Task: estimate the LAK on r2SCAN geometries result for a Zn atom (bonded to 5 O; 3.52 Å from the defect) at interstitial H (charge +1; as a hydroxyl; nearest metals Zn at 2.4 Å, Zn at 2.5 Å, Zn at 2.6 Å, Zn at 2.8 Å and Zn at 2.8 Å) in amorphous Ga-Zn-O with Ga:Zn = 1:5 (remark: such values missed their lab check; a learned potential made the glass).
Answer: quadrupole coupling C_Q of ⁶⁷Zn -11.9 MHz

Task: estimate the LAK on r2SCAN geometries result for a Zn atom (bonded to 4 O; 3.02 Å from the defect) at interstitial H (charge +1; as a hydroxyl; nearest metals Zn at 2.2 Å, Ga at 2.5 Å, Zn at 2.5 Å, Zn at 2.9 Å and Ga at 3.0 Å) in amorphous Ga-Zn-O with Ga:Zn = 1:2 (remark: such values missed their lab check; a learned potential made the glass).
Answer: quadrupole coupling C_Q of ⁶⁷Zn -19.3 MHz

Task: estimate the LAK on r2SCAN geometries result for a Zn atom (bonded to 5 O; to 4 O without the defect; 2.05 Å from the defect) at an O vacancy holding one H (charge +1; as H on metal; the missing O was bonded to 2 In and 2 Zn; nearest metals Zn at 2.0 Å, In at 2.1 Å, In at 2.1 Å, Ga at 3.7 Å and Ga at 3.7 Å) in amorphous In-Ga-Zn-O (In:Ga:Zn = 5:1:6) (remark: such values missed their lab check; a learned potential made the glass; includes a lasting rearrangement of the glass).
Answer: quadrupole coupling C_Q of ⁶⁷Zn -27.3 MHz

Task: estimate the LAK on r2SCAN geometries result for a Zn atom (bonded to 4 O; 3.78 Å from the defect) at an O vacancy holding one H (charge +1; as H on metal; the missing O was bonded to 1 In and 2 Zn; nearest metals Zn at 1.8 Å, In at 2.0 Å, Zn at 2.6 Å, Zn at 3.4 Å and Zn at 3.4 Å) in amorphous In-Ga-Zn-O (In:Ga:Zn = 2:1:3) (remark: such values missed their lab check; a learned potential made the glass).
Answer: quadrupole coupling C_Q of ⁶⁷Zn 26.2 MHz

Q: What does DFT-r2SCAN give for a Zn atom (bonded to 4 O; 3.38 Å from the defect) at interstitial H (charge -1; as a hydroxyl; nearest metals Zn at 2.3 Å, Zn at 2.5 Å, In at 2.6 Å, In at 2.6 Å and In at 2.8 Å) in amorphous In-Zn oxide (In:Zn = 1:2) (remark: such values missed their lab check; a learned potential made the glass; it may ionize in a larger cell; metals trap two of the electrons, and in HSE06 such forms are almost never as stable as charge +1; includes a lasting rearrangement of the glass)?
A: The quadrupole coupling C_Q of ⁶⁷Zn is -8.9 MHz and the field-gradient asymmetry η is 0.61.

Q: What does HSE06 on r2SCAN geometries give for a Zn atom (bonded to 5 O at 1.94 to 2.49 Å) in amorphous In-Zn oxide (In:Zn = 1:5) (defect-free, quenched sample 3) (remark: such values missed their lab check; a learned potential made the glass)?
A: The quadrupole coupling C_Q of ⁶⁷Zn is -22.1 MHz.

Task: estimate the HSE06 on r2SCAN geometries result for a Zn atom (bonded to 4 O; 3.70 Å from the defect) at an O vacancy holding one H (charge -1; as H on metal; the missing O was bonded to 2 In and 1 Zn; nearest metals In at 1.8 Å, In at 1.9 Å, Zn at 2.2 Å, Ga at 3.3 Å and Zn at 3.5 Å) in amorphous InGaZnO₄ quenched at 3 K/ps (remark: such values missed their lab check; a learned potential made the glass; it may ionize in a larger cell; metals trap two of the electrons, and in HSE06 such forms are almost never as stable as charge +1).
Answer: quadrupole coupling C_Q of ⁶⁷Zn -20.8 MHz

Task: estimate the HSE06 on r2SCAN geometries result for a Zn atom (bonded to 4 O at 1.96 to 2.16 Å) in amorphous Ga-Zn-O with Ga:Zn = 2:1 (undefected host, quenched structure no. 4) (remark: such values missed their lab check; a learned potential made the glass; the sign means little, as η is near 1).
Answer: quadrupole coupling C_Q of ⁶⁷Zn 17.5 MHz

Q: What does HSE06 on r2SCAN geometries give for a Zn atom (bonded to 4 O; 2.16 Å from the defect) at an O vacancy holding one H (charge +1; as H on metal; the missing O was bonded to 1 In and 3 Zn; nearest metals In at 1.8 Å, Zn at 2.1 Å, Zn at 2.2 Å, Zn at 2.2 Å and In at 3.3 Å) in amorphous In-Zn-O with In:Zn = 1:3 (remark: such values missed their lab check; a learned potential made the glass)?
A: The quadrupole coupling C_Q of ⁶⁷Zn is 14.0 MHz.